Simulation summary

## Mg₅Rh₄Pt (space group #123), zinc atom occupying a platinum lattice site, 1 in 4
PBEsol results
DOS within ~0.4 eV of EF: 0.583 states/eV per atom

## CaRuFeSi₂ (space group #119), molybdenum atom occupying an iron lattice site, 1 in 5
TM results
DOS within ~0.4 eV of EF: 0.764 states/eV per atom

## CaNi₄B (space group #191), aluminum atom occupying a boron lattice site, 1 in 6
HSE06 results
DOS within ~0.4 eV of EF: 0.371 states/eV per atom

## Ba₂YPd₃Sb₄ (space group #21)
HSE06 results
DOS within ~0.4 eV of EF: 0.312 states/eV per atom

## ordered Ba₀.₅Sr₀.₅LaCo₂O₅ (space group #139)
r2SCAN+rVV10 results
remark: doubtful: the run may have ended in a false, metastable or unconverged electronic or spin state
DOS within ~0.4 eV of EF: 0.472 states/eV per atom
spin polarization near EF: -73.10 %
largest local spin magnetic moment μ_spin: 2.565 μB
excess enthalpy over a mechanical mixture of P4/mmm BaLaCo₂O₅ and P4/mmm SrLaCo₂O₅: 4.948 meV atom⁻¹

## Sc4ZrCu (space group P4/mmm), Ni substituting for Cu, 1 in 4
HSE06 results
DOS within ~0.4 eV of EF: 0.841 states/eV per atom

## Y₃Sc₃C₂ (space group #5)
r2SCAN+SOC results
DOS within ~0.4 eV of EF: 0.968 states/eV per atom
excess enthalpy over a mechanical mixture of Immm Y₃C and Immm Sc₃C: 33.26 meV atom⁻¹

## WC-type TaN, niobium atom occupying a tantalum lattice site, 12.5% Nb
vdW-DF results
DOS within ~0.4 eV of EF: 0.068 states/eV per atom

## Ti₇BiGa₄N₄ (space group #187), middle pair
r²SCAN results
DOS within ~0.4 eV of EF: 0.486 states/eV per atom
defect pairing energy (negative when pairing is favourable): -0.386 eV

## Mo₇RuN₈ (space group #156), carbon atom occupying a nitrogen lattice site (site 4 of 4), 1 in 16
HISS results
DOS within ~0.4 eV of EF: 0.267 states/eV per atom

## La₂IrPd (space group #123)
r²SCAN results
DOS within ~0.4 eV of EF: 0.558 states/eV per atom

## AgInSe₂ (space group #166)
HSE06 results
DOS within ~0.4 eV of EF: 0.243 states/eV per atom